First-principles data

At the HSE06 ΔSCF on r2SCAN geometries level, a Zn atom (with a share of the trapped electrons; neighbours O at 1.95 and 2.11 Å; H at 2.01 Å; nearest metal Ga at 2.39 Å; 1.44 Å from the defect) at an O vacancy holding one H (charge -1; as H on metal; the missing O was bonded to 1 Ga and 3 Zn; nearest metals Zn at 1.4 Å, Zn at 1.9 Å, Zn at 2.0 Å, Ga at 2.3 Å and Zn at 3.3 Å) in amorphous Ga-Zn oxide (Ga:Zn = 1:5) (remark: not checked against measurements; a learned potential made the glass; it may ionize in a larger cell; metals trap two of the electrons, and in HSE06 such forms are almost never as stable as charge +1; without the cell's charged background, about 0.2 eV higher per unit of positive charge) shows a Zn 2p core-level shift (CLS) from the mean Zn binding energy in the pristine film of 0.09 eV.
At the ωB97M-V//ωB97X-D3(BJ) level, gaseous Sn(NEtMe) (name: (ethylmethylamido)tin) (remark: not checked against measurements) shows an IP_vert of 6.30 eV, an adiabatic ionization energy of 6.10 eV, a VEA of 0.46 eV, an adiabatic electron affinity of 0.64 eV and an anion vertical detachment energy of 0.89 eV.
According to rev-vdW-DF2//r2SCAN+rVV10, the reaction [C5H9O2]* + Hf(NMe2)4 → NMe2* + [C5H9O2]Hf(NMe2)3 (Hf(NMe2)4 = tetrakis(dimethylamido)hafnium) at a full inhibitor layer of pivalic acid (bound by tBuCOOH + NH2* → C5H9O2* + NH3; 3.4 per nm²) on a-Si3N4 with 4.3 NH2/nm² and 4.3 NH/nm² (1.16 nm² cell) (remark: not checked against measurements; from a constrained structure, not a true saddle; its edge-sharing tetrahedra may be unusually reactive; one patch of a glass that a learned potential made; other bonds change too; the slab has a lower form) has a transition-state energy relative to the separated reactants of 5.27 eV and an E_a from the adsorbed state of 5.85 eV.
According to HSE, a defect pair of a fluorine substitutional on oxygen and a missing nitrogen atom in disilicon dinitride oxide in #36 (charge +1, spin 1/2, about C1 symmetry, nucleus: O with 2 Si at 1.60 to 1.64 Å, 3.82 Å from the atom with the most spin) (remark: this charge is never the stable one) has a p-orbital spin population in the atom's PAW sphere of 0.025 electrons.
According to r2SCAN+rVV10, a surface Ru atom (bonded to 9 Ru, and to C of the adsorbate; level with the adsorbate-free surface's top heavy atom; one of 3 alike) beside reacted AlMe2Cl (split into CH3Al (on Ru), CH3 (on Ru) and Cl (on Ru)) on bare Ru(0001) (coverage 0.99 per nm²) (remark: other products may be lower) has a smallest bond length d(Ru–Ru) of 2.58 Å, a longest Ru-Ru bond distance of 2.74 Å and a Ru(surface)-C(adsorbate) bond distance of 2.29 Å.
At the rev-vdW-DF2 level, diffusion of the Si self-interstitial along the coincidence interface of C54 TiSi2(001) with two sheets of graphene (matched at 1:4 surface cells, rotated by 0.1°, graphene strained by -2.8% and -3.4%, with a the shortest axis and c the longest) (remark: the same calculation in r2SCAN missed its lab check; an idealized interface; may depend on the cell's width) shows a migration activation energy E_a,m parallel to [110] of 1.48 eV, an in-plane migration barrier perpendicular to [110] of 1.20 eV, a migration barrier along the easiest direction, referenced to bulk of 1.12 eV and a migration barrier in the easiest direction minus the bulk's, plus the segregation energy of -0.54 eV.
At the PBE0-D3(BJ)//ωB97X-D3(BJ) level, gaseous PtI (name: platinum monoiodide) (remark: not checked against measurements; includes a large, rough spin-orbit shift; probably a little low, as the bonds to iodine come out too short) shows a VEA of 2.17 eV.
According to LAK on r2SCAN geometries, an O atom (bonded to 1 In, 2 Ga and 1 Zn at 1.88 to 2.37 Å) in amorphous phase of In-Ga-Zn-O with 1:3:2 cation stoichiometry (defect-free, quenched sample 5) (remark: such values missed their lab check; a learned potential made the glass) has a ¹⁷O quadrupole coupling C_Q (eQV_zz/h) of 3.62 MHz.
According to PBEsol on HSE06 geometries, a defect pair of a boron substitutional on carbon and a hydrogen interstitial defect in 4H-silicon carbide in #186 (4H polytype, charge -1, spin 1/2, on the quasi-cubic site of C, about Cs symmetry, nucleus: Si with 3 C at 1.89 to 1.91 Å and 1 B at 1.93 Å, 2.9 Å from the atom with the most spin, mean of 2 alike) (remark: this charge is never the stable one; the isotropic part lacks core polarization) has a ²⁹Si isotropic hf coupling (A_xx + A_yy + A_zz)/3 of -11.7 MHz and a silicon-29 dipolar hyperfine coupling constant (A∥ − A_iso)/2 of -3.28 MHz.
At the LDA on r2SCAN+rVV10 geometries level, (0001)-oriented wurtzite Al0.67Sc0.33N between shorted (111)-oriented palladium electrodes (8 cation planes thick, ordered alloy with zigzag chains of the rarer cation, fcc Pd strained to fit the film, abrupt single-domain model) (remark: the same calculation in r2SCAN+rVV10 missed its lab check; includes any change in the interface's bonding) shows a ΔΦ_B for electrons (P away from electrode − P toward electrode) of 0.25 eV.
According to PBE0-D3(BJ)/SMD//B3LYP-D4 with no outer waters and a literature proton hydration energy, the reaction [Si(C2H3O2)2(OH)2] + H2O ⇌ [Si(C2H3O2)2(OH)3]⁻ + H⁺ in aqueous solution (ligand, in any protonation state: acetate) (remark: the same calculation in ωB97M-V/SMD missed its lab check; the method's mean absolute error on like measurements is 4.1 log units) has an acid dissociation exponent at 25 °C of 3.7.
At the ωB97M-V//ωB97X-D3(BJ) level, the gas-phase dissociation TiEt⁻ → Ti + C2H5⁻ (remark: not checked against measurements; a ground state's spin is unsure) shows a D(0 K) of 2.81 eV.
At the r²SCAN level, an H atom in an interstitial position near the boundary between monoclinic HfO2(001) and amorphous SiO2 (2.3 Å into the monoclinic HfO2 from interface 2, bonded to 1 O at charge +1, bonded to 2 Hf at charge -1) (remark: one site in one model; its depth differs with its charge; the same calculation in HSE06 missed its lab check) shows a (+1/-1) charge transition level above the VBM of monoclinic HfO2 of 3.49 eV.
At the r²SCAN level, an In atom (with a share of the trapped electrons; neighbours O at 2.06, 2.15 and 2.63 Å; nearest metal In at 2.83 Å; 3.51 Å from the defect) at an O vacancy holding one H (charge -1; as H on metal; the missing O was bonded to 2 In, 1 Ga and 1 Zn; nearest metals Ga at 1.8 Å, Zn at 1.9 Å, In at 2.3 Å, In at 3.5 Å and In at 3.6 Å) in amorphous InGaZnO4 (cooled at 270 K/ps) (remark: not checked against measurements; a learned potential made the glass; metals trap two of the electrons, and in HSE06 such forms are almost never as stable as charge +1; includes a lasting rearrangement of the glass; without the cell's charged background, about 0.2 eV higher per unit of positive charge; with the core hole its sign may differ) shows an initial-state ΔBE(In 1s) vs. the In mean in the defect-free film of 0.57 eV and a defect-induced initial-state shift in the In 1s binding energy of the same atom of 0.61 eV.
At the B2GP-PLYP-D3(BJ)//ωB97X-D3(BJ) level, gas-phase FeI2(CO)2 fragmenting into FeI(CO)2 and atomic iodine (remark: not checked against measurements; a ground state's spin is unsure) shows a bond dissociation energy (BDE) at 0 K of 1.97 eV.
According to PBE0-D3(BJ)//ωB97X-D3(BJ), the gas-phase ion-pair formation e⁻ + ZnH(hmds) → Zn(hmds)⁺ + H⁻ + e⁻ (hmds: bis(trimethylsilyl)amido) (remark: not checked against measurements) has an E_th (thermochemical, 0 K) of 10.00 eV.
According to r2SCAN+rVV10//rev-vdW-DF2, the reaction Ta(NH3)Br4* → TaBr4* + NH3* on N-terminated ε-TaN(10-11) (remark: this method puts whole depositions too far uphill) has a Δ_rE for separately adsorbed species of -1.01 eV.
According to rev-vdW-DF2, an adlayer of atomic C on Si-terminated NbSi2(10-12) (1.53 nm² cell) (remark: not checked against measurements; the surface itself rearranges; at best metastable in rev-vdW-DF2; lies above a mixture of thinner and denser layers in rev-vdW-DF2) has an average formation energy per adsorbate at a coverage of 7.8 nm⁻², relative to gas-phase CH4 and H2 of 2.18 eV, an average formation energy per adsorbate at a coverage of 9.1 nm⁻², relative to gas-phase CH4 and H2 of 2.26 eV and an average formation energy per adsorbate at a coverage of 9.8 nm⁻², relative to gas-phase CH4 and H2 of 2.28 eV.
According to PBEsol on HSE06 geometries, an O vacancy with added N (charge -1; 0.1 Å into the amorphous InGaZnO4 from the interface; nearest its centre are N at 0.0 Å, Al at 1.8 Å and Ga at 1.9 Å) in a stack of a-Al2O3 on a-InGaZnO4 (remark: atoms' shifts narrowly missed their lab check; one small model of the interface; includes a wider rearrangement of the stack) has an initial-state Al 2p BE with the defect minus that without it, for one atom 1.8 Å from the defect center of -0.47 eV, an initial-state Ga 2p BE with the defect minus that without it, for one atom 1.9 Å from the defect center of -0.34 eV, an initial-state In 3d BE with the defect minus that without it, for one atom 2.1 Å from the defect center of -0.34 eV, an initial-state Al 2p BE with the defect minus that without it, for one atom 2.6 Å from the defect center of 0.37 eV, an initial-state Al 2p BE with the defect minus that without it, for one atom 2.7 Å from the defect center of 0.30 eV and an initial-state O 1s BE with the defect minus that without it, for one atom 2.7 Å from the defect center of -0.28 eV.
At the r2SCAN+rVV10 level, the reaction HfCl4 → HfCl4 (which only trades Cl with the surface, and is left with no bond to it) on Si(100)-(2×1), with one Cl on each dimer atom (1.18 nm² cell) (remark: not checked against measurements; a product has no bond to the surface, and might desorb) shows an energy change of reaction from isolated reactants to adsorbed products of -0.33 eV.
At the GGA-PBEsol level, alumina in #167 (corundum-type structure, in biaxial tension in (0001), equal strains in the plane, free along its normal) shows an average in-plane true stress at 12% biaxial strain of 44.6 GPa and an average in-plane true stress at 14% biaxial strain of 48.2 GPa.
At the harmonic transition-state theory on rev-vdW-DF2 level, the step CpTiCl3 + AlH3 -> CpTiCl2 + AlH3Cl (all species adsorbed) on Al-terminated gamma-TiAl(110) (remark: this method missed its lab check on barriers; a bond is so stretched that an adsorbate may be little more than its pieces; the path may rise further; only an estimate, as no saddle converged; further bonds break past the saddle) shows a log10 of the reverse rate coefficient in s⁻¹ per surface site at 300 °C, for unit coverages of the reacting species of -1.9.
At the r²SCAN level, the recoil ejection of Ge from the surface of bare p(2×2)-reconstructed Si0.5Ge0.5(100) surface with buckled dimers (kick 25° from the outward normal at a random open azimuth to the Ge atom, which has 2 Ge-Ge and 1 Ge-Si bonds to the surface and is outermost, 1.22 nm² cell at 0 K) (remark: not checked against measurements) shows a ΔE for removal of neutral Ge to infinity (all atoms frozen) of 5.47 eV.
According to HSE06 ΔSCF on r2SCAN+rVV10 geometries, a surface O atom (bonded to H and Si, and to Al of the adsorbate; 0.1 Å below the adsorbate-free surface's top heavy atom) beside the adsorbed product of the step O-AlEt2* + NH3 → O-AlEt(NH2)* + C2H6 (earlier: AlEt3 monomer binds at O-H and loses Et as C2H6) on OH-terminated α-cristobalite SiO2(101) bearing 4.9 single Si–OH groups per square nanometer (coverage 0.61 per nm²) (remark: its lab check passed, but had no case like this; the product may have lower forms) has an O 1s core-level binding energy (CLBE, from the surface's pre-adsorption vacuum level, aligned to one measured peak) of 540.02 eV and an O 1s binding energy shift relative to the substrate peak of 2.07 eV.
According to r2SCAN+rVV10, a Ti atom (in Cl2Ti; bonded to 2 Cl, and to 4 Mo of the surface) of the adsorbed product of the step TiCl3* → TiCl2* + Cl* (earlier: TiCl4 dissociates at its bond to Cl) on Mo(110) (clean surface) (coverage 0.89 per nm²) (remark: the product may have lower forms) has a length of the shortest titanium–chlorine bond of 2.32 Å, a longest Ti-Cl bond distance of 2.39 Å, a shortest Ti–Mo_surf bond distance of 2.53 Å, a longest adsorbate–surface Ti–Mo bond of 3.21 Å and a vertical distance above the highest heavy atom of the adsorbate-free surface of 2.0 Å.
According to scalar-relativistic r2SCAN, an isolated neutral He–Mg atom pair (lowest electronic state found, positive if the Mg end is positive) has a μ(R = 1.2 Å) of -3.78 D, a μ(R = 1.3 Å) of -3.77 D, a μ(R = 1.4 Å) of -3.68 D, a μ(R = 1.5 Å) of -3.52 D, a μ(R = 1.6 Å) of -3.31 D and a μ(R = 1.8 Å) of -2.79 D.
At the transition-state theory on rev-vdW-DF2//r2SCAN+rVV10 level, the reaction HfI4 → HfI4* (between the inhibitors) at a full inhibitor layer of (dimethylamino)trimethylsilane (bound by SiMe3(NMe2) + H* → SiC3H9* + C2H7N; 2.5 per nm²), less one molecule per cell, on amorphous HfO2 with 6.7 OH/nm² (1.19 nm² cell, gas at 10 Pa) (remark: not checked against measurements; a higher saddle may lie on the way; a lower path may exist; from a constrained structure, not a true saddle; one patch of a glass that a learned potential made; the top may be a constrained point on the way into the layer; with estimated vibrations) shows a base-10 logarithm of the unimolecular rate constant from the adsorbed state in s⁻¹ at 250 °C of 7.0.
At the RPBE level, Ti self-diffusion in bulk hcp Ti (remark: the same calculation in r2SCAN missed its lab check) shows a self-interstitial formation energy in Ti of 2.61 eV.
At the GGA-PBEsol level, amorphous Al2Ti (melt-quenched) (remark: a learned potential made the glass) shows a typical d_NN(Ti–Ti) of 2.85 Å, a typical distance from Ti to its nearest Al neighbor of 2.66 Å and a typical d_NN(Al–Al) of 2.61 Å.
At the PBEsol + Boltzmann transport level, the bare, flat (100) face of bcc tungsten (primitive surface cell) (remark: the same calculation in r2SCAN missed its lab check; the bare face reconstructs in a wider cell) shows a diffusivity of surface scattering, 1 - p (0 if perfectly specular) of 0.640, a (ρ − ρ_bulk)·d per surface of a thick film of 11.08 μΩ cm nm, a diffuse scattering fraction 1 - p before relaxation (0 for specular scattering) of 0.573 and a (ρ_film − ρ_0)·t/2 for a thick film with two identical, totally diffuse surfaces of 17.31 μΩ cm nm.
At the RPBE//rev-vdW-DF2 level, cyclo[C(CH3)(O)CHCHCHCH](ads) → CH3C(O)CHCHCHCH(ads) on Rh(111) shows a transition-state energy relative to the adsorbed reactant of 0.70 eV.
According to PBE0-D3(BJ)//ωB97X-D3(BJ), the gas-phase ion-pair formation e⁻ + Al(O)Me → AlMe⁺ + O⁻ + e⁻ (remark: not checked against measurements) has an E_th (thermochemical, 0 K) of 11.33 eV.